DFT results

compound  method  remark  result
amorphous Nb61Si29Te10 oxide  r²SCAN+rVV10  a learned potential made the glass  mass density ρ$_m$ 3.748 g cm⁻³; elastic modulus 58.2 GPa; average number of nearest neighbors per cation 4.81; mean bond length ⟨d⟩ 1.863 Å; E$_{form}$ -2.69 eV atom⁻¹
Si$_{0.38}$C$_{0.4}$N$_{0.22}$ glass (mass density 2.234 g cm⁻³)  r²SCAN+rVV10  a learned potential made the glass  elastic modulus 157 GPa; average coordination number Z 3.36; mean bond length ⟨d⟩ 1.785 Å; E$_{form}$ 0.0214 eV atom⁻¹; calculated pressure -5.1 GPa